Simulation summary

Compound & Symmetry & System & Method & Remark & Result \\
\hline
cubic indium oxide & - & chromium dopant on an indium site, charge +2, spin 1/2, on the In site with 6 O at a mean 2.19 Å, about C2 symmetry, nucleus: In with 6 O at 2.10 to 2.47 Å, 3.46 Å from the atom with the most spin, mean of 2 alike & r²SCAN on HSE06 geometries & - & quadrupole coupling eQVzz/h of ¹¹⁵In -102 MHz; net spin on the atom (in its Voronoi cell) 0.002 electrons \\
β-gallium oxide & C2/m, monoclinic & indium dopant on a gallium site paired with interstitial oxygen, charge -1, spin 1/2, on the Ga site with 6 O at a mean 2.00 Å, about C1 symmetry, nucleus: In with 7 O at 2.10 to 2.29 Å, part of the defect, 2.29 Å from the atom with the most spin & r²SCAN on HSE06 geometries & this charge is never the stable one & quadrupole coupling eQVzz/h of ¹¹⁵In 125 MHz; net spin on the atom (in its Voronoi cell) -0.006 electrons \\
diamond (carbon) & - & indium substitutional, charge 0, spin 1/2, about C3v symmetry, nucleus: In with 12 C at 1.89 to 2.61 Å, part of the defect, 1.95 Å from the atom with the most spin & HSE06 & - & quadrupole coupling eQVzz/h of ¹¹⁵In 811 MHz; field-gradient asymmetry η 0.00; net spin on the atom (in its Voronoi cell) 0.077 electrons; net s spin on the atom (in its PAW sphere) -0.007 electrons; net p spin on the atom (in its PAW sphere) 0.127 electrons; net d spin on the atom (in its PAW sphere) 0.043 electrons \\
IGZO (InGaZnO4) & P2/m, monoclinic & vacant oxygen site, Ga and Zn ordered in rows, charge +1, spin 1/2, on the O site with 3 In and 1 Zn at a mean 2.12 Å, about Cs symmetry, nucleus: In with 5 O at 2.12 to 2.20 Å, with the most spin & HSE06 & this charge is never the stable one & quadrupole coupling eQVzz/h of ¹¹⁵In 174 MHz; field-gradient asymmetry η 0.12; net spin on the atom (in its Voronoi cell) 0.151 electrons; net s spin on the atom (in its PAW sphere) 0.037 electrons; net p spin on the atom (in its PAW sphere) 0.022 electrons; net d spin on the atom (in its PAW sphere) 0.008 electrons \\